Crystal	Symmetry	Case	Theory	Seebeck coefficient with 10²¹ holes per cm³ at 600 K from the bands alone [μV/K]	Conductivity mass with 10²¹ holes per cm³ at 600 K [mₑ]	Complexity factor with 10²¹ holes per cm³ at 600 K	Peak power factor with holes at 600 K for 10 fs [μW/(cm K²)]	Peak power factor with holes at 600 K for 10 fs along the best axis [μW/(cm K²)]	Ratio of the best axis's peak power factor with holes at 600 K to the worst axis's at that doping
delafossite copper aluminum dioxide	R-3m	temperature: 600, bands: hse06, doping: 21	Boltzmann transport at a constant relaxation time (r2SCAN's bands fitted to HSE06's, with spin-orbit coupling)	267	2.12	7.9	94.8	130.2	5.3
potassium trithioantimonate(III)	P2_13	temperature: 600, bands: hse06, doping: 21	Boltzmann transport at a constant relaxation time (r2SCAN's bands fitted to HSE06's, with spin-orbit coupling)	199	17.1	0.1	6.5	6.5	1.0